γ-Ge3N4 in Fd-3m by PET-OMAD-S (machine-learned potential) => structural energy difference relative to the I-43d form 1.12 meV atom⁻¹
beta-Si3N4, initial structure: P63 by r²SCAN+D4 (remark: doubtful: it includes the strain energy of another functional's geometry) => structural energy difference relative to the I-43d form -90.66 meV atom⁻¹
Si3P4 in P63/m by revPBE+D3(BJ) (remark: doubtful: it includes the strain energy of another functional's geometry) => structural energy difference relative to the I-43d form 106.2 meV atom⁻¹